Calculated properties

[DFT-r2SCAN] NaO2Cl in Cmcm, No. 63: hole mass (harmonic mean over directions) = 2.307 m_e
[DFT-r2SCAN] TlCuAgInCl6 in R3, No. 146 (remark: doubtful): hole mass (harmonic mean over directions) = 2.695 m_e
[DFT-PBEsol] Li2MgCl4 in Cmmm, No. 65 (remark: doubtful): hole mass (harmonic mean over directions) = 1.424 m_e
[WC] Li2MgBr2Cl2 in Cmmm, No. 65 (remark: doubtful): hole mass (harmonic mean over directions) = 0.838 m_e
[mBJ] ScSbO4 in Cmmm, No. 65: hole mass (harmonic mean over directions) = 2.198 m_e
[TASK] Cu2CaSnSSe3 in Cm, No. 8 (remark: doubtful): hole mass (harmonic mean over directions) = 0.907 m_e
[MS1] ordered MgSiP1.5Sb0.5 in C2, No. 5 (remark: doubtful): hole mass (harmonic mean over directions) = 0.358 m_e
[vdW-DF-cx] K2CuIrH6 in P-3m1, No. 164 (remark: doubtful): hole mass (harmonic mean over directions) = 2.040 m_e
[DFT-PBEsol] ScTaN2O in Ima2, No. 46: hole mass (harmonic mean over directions) = 0.389 m_e, shear modulus (Hill average) = 111.7 GPa, Young's modulus (Hill average) = 288.4 GPa, Poisson's ratio (Hill average) = 0.291, longitudinal speed of sound in a polycrystal = 6.958 km/s
[DFT-PBEsol] CsRb3Tl2In2Te4 in Pm: hole mass (harmonic mean over directions) = 0.734 m_e, shear modulus (Hill average) = 5.89 GPa, Young's modulus (Hill average) = 15.57 GPa, highest zone-centre vibration of the computed cell = 126.0 cm⁻¹, energy of mixing from Cs2TlInTe2 and Rb2TlInTe2 in the Pm structure = 0.718 meV/atom, Poisson's ratio (Hill average) = 0.322
[rVV10] SrPbCl2I2 in P-1, No. 2 (remark: doubtful): hole mass (harmonic mean over directions) = 1.910 m_e
[HISS] ordered SrSb0.5As2.5 in Cm, No. 8 (remark: doubtful): hole mass (harmonic mean over directions) = 0.449 m_e
[vdW-DF-cx] K4HCl2Br in P2/m, No. 10 (remark: doubtful): hole mass (harmonic mean over directions) = 4.667 m_e
[DFT-PBEsol] K2ThSnSe3S in Pm, No. 6: hole mass (harmonic mean over directions) = 0.545 m_e, shear modulus (Hill average) = 20.50 GPa, Young's modulus (Hill average) = 51.66 GPa, highest zone-centre vibration of the computed cell = 230.0 cm⁻¹, energy of mixing from K2ThSnSe4 and K2ThSnS4 in the P2/m structure = -3.701 meV/atom, Poisson's ratio (Hill average) = 0.260
[DFT (LDA)] ordered Mg0.5Cd0.5Ga2O4 in F-43m, No. 216 (remark: doubtful): hole mass (harmonic mean over directions) = 2.719 m_e
[DFT (LDA)] ordered K0.25Rb0.75BrF in Amm2, No. 38: hole mass (harmonic mean over directions) = 1.976 m_e